crystal & symmetry & system & method & remark & result \\
\hline
α-quartz silicon(IV) oxide & - & carbon dopant on an oxygen site, μ$_{tot}$(q = +2) = 0 μB, μ$_{tot}$(q = +1) = 1 μB & DD-r2SCAN & one charge is never the lowest (negative U) & ΔQ (+2/+1) 1.68 amu^½ Å; largest atomic displacement between the +2 and +1 charge states 0.13 angstrom \\
wurtzite GaN & P63mc & Hg on Ga's site, net spin 1 μB at charge 0 and 0 μB at charge -1 & DFT-r2SCAN & - & ΔQ (0/-1) 1.13 amu^½ Å; largest atomic displacement between the 0 and -1 charge states 0.06 angstrom \\
diamond-cubic germanium & Fd-3m & substitutional silver impurity, μ$_{tot}$(q = 0) = 1 μB, μ$_{tot}$(q = -1) = 2 μB & DFT-HSE06 & the spin is unsure & ΔQ (0/-1) 2.17 amu^½ Å; largest atomic displacement between the 0 and -1 charge states 0.08 angstrom \\
monoclinic HfO2 & P21/c & B on Hf's site, net spin 1 μB at charge 0 and 0 μB at charge -1 & DD-r2SCAN & it has rearranged away from the named sites & ΔQ (0/-1) 3.21 amu^½ Å; largest atomic displacement between the 0 and -1 charge states 0.20 angstrom \\
InGaZnO$_4$ (indium gallium zinc oxide) & P2/m & interstitial hydrogen atom neighboring a tin dopant on a gallium site, cation-ordered cell, M = 1 μB at charge +1, M = 0 μB at charge 0, metastable structure in charge state +1 & DFT-r2SCAN & one charge is never the lowest (negative U); the pair isn't bound at some charges & ΔQ (+1/0) 3.12 amu^½ Å; largest atomic displacement between the +1 and 0 charge states 0.39 angstrom \\
4H-carborundum & - & silicon vacancy neighboring a phosphorus dopant on a carbon site, at the h site of Si and the k site of C, spin moment 1 μB in charge state 0 and 0 μB in charge state -1 & DFT-r2SCAN & the same atoms are lower as another defect; the spin is unsure; it has rearranged away from the named sites & ΔQ (0/-1) 6.81 amu^½ Å; largest atomic displacement between the 0 and -1 charge states 0.99 angstrom \\
β-trisilicon tetranitride & - & tin dopant on a silicon site, μ$_{tot}$(q = 0) = 0 μB, μ$_{tot}$(q = -1) = 1 μB & DFT-HSE06 & one charge is never the lowest (negative U) & ΔQ (0/-1) 4.71 amu^½ Å; largest atomic displacement between the 0 and -1 charge states 0.36 angstrom \\
diamond cubic elemental silicon & - & substitutional platinum impurity, μ$_{tot}$(q = +1) = 1 μB, μ$_{tot}$(q = 0) = 0 μB & DD-r2SCAN & the spin is unsure & ΔQ (+1/0) 2.32 amu^½ Å; largest atomic displacement between the +1 and 0 charge states 0.14 angstrom \\
alpha-aluminum(III) oxide & - & gallium dopant on an aluminum site, μ$_{tot}$(q = -1) = 1 μB, μ$_{tot}$(q = -2) = 0 μB & HISS & one charge is never the lowest (negative U) & ΔQ (-1/-2) 2.72 amu^½ Å; largest atomic displacement between the -1 and -2 charge states 0.25 angstrom \\
m-zirconium(IV) oxide & - & zirconium vacancy, N↑ − N↓ equivalent to 0 μB at q = -2 and 1 μB at q = -3, higher-lying local minimum at q = -3 & DD-r2SCAN & one charge is never the lowest (negative U) & ΔQ (-2/-3) 6.92 amu^½ Å; largest atomic displacement between the -2 and -3 charge states 1.20 angstrom \\
ordered Hf$_{0.5}$Zr$_{0.5}$O$_2$ & Pc & platinum dopant on a hafnium site, μ$_{tot}$(q = 0) = 0 μB, μ$_{tot}$(q = -1) = 1 μB & DFT-HSE06 & - & ΔQ (0/-1) 4.11 amu^½ Å; largest atomic displacement between the 0 and -1 charge states 0.49 angstrom \\
β-gallium sesquioxide & - & gallium vacancy, Ga site surrounded by 4 O atoms averaging 1.84 Å away, m$_{tot}$(q = +1) = 2 μB, m$_{tot}$(q = 0) = 1 μB & HISS & the same atoms are lower as another defect; one charge is never the lowest (negative U) & ΔQ (+1/0) 3.40 amu^½ Å; largest atomic displacement between the +1 and 0 charge states 0.32 angstrom \\
zinc-blende Si$_{0.5}$Ge$_{0.5}$ & - & palladium dopant on a silicon site, ordered alloy, total magnetic moment 0 μB for q = 0 and 1 μB for q = -1 & DFT-r2SCAN & the same atoms are lower as another defect; the spin is unsure & ΔQ (0/-1) 4.48 amu^½ Å; largest atomic displacement between the 0 and -1 charge states 0.19 angstrom \\